Simulation summary

| Compound | Space group | Method | Electronic DOS at the Fermi energy [per eV per atom] |
|---|---|---|---|
| Y4GeSiC | Cmcm | r2SCAN | 0.072 |
| Sn2NiMg | Cmcm | r2SCAN | 0.37 |
| YScNi2Zn | Imm2 | r2SCAN | 0.57 |
| AlAg2Sc | P63/mmc | r2SCAN | 0.55 |
| Ag2IrLa3 | Cmmm | r2SCAN | 0.83 |
| AgCa2Si3 | Fddd | r2SCAN | 0.17 |
| Zn8Ir4Sc | I4/mmm | r2SCAN | 0.35 |
| Sn2Ru2CeLa | Cm | r2SCAN | 0.47 |